First-principles data

Crystal	Case	Method	Remark	Result
Rh(EtCp)(COD)/purge/H2O2/purge recipe for thermal ALD of Rh on Rh(111)	doses: 10 Pa for 2 s then 100 Pa for 10 s, with 5 s purges, cod: 1,5-cyclooctadiene	a mean-field microkinetic model on optB88-vdW//rev-vdW-DF2 (worse than guessing on published processes)	this model missed its lab check; the model has no sink for the precursor's carbon, so any that stays limits growth; no growth of Rh, with solid C favoured; that may be false, as this functional puts deposition too far uphill	net Rh growth per cycle at 100 °C 0.00 atoms/nm²
thermal ALD of RhSi on Si-terminated MnP-type RhSi(011) (axes b < a < c) from Rh(C2H4)2Cp, then Si2H6	doses: 10 Pa for 2 s then 100 Pa for 10 s, with 5 s purges	a mean-field microkinetic model on rev-vdW-DF2 (worse than guessing on published processes)	this model missed its lab check; the model has no sink for the precursor's carbon, so any that stays limits growth; no growth of RhSi, with solid C favoured; that may be false, as this functional puts deposition too far uphill	net Rh growth per cycle at 200 °C 0.00 atoms/nm²; net Si growth per cycle at 200 °C 0.00 atoms/nm²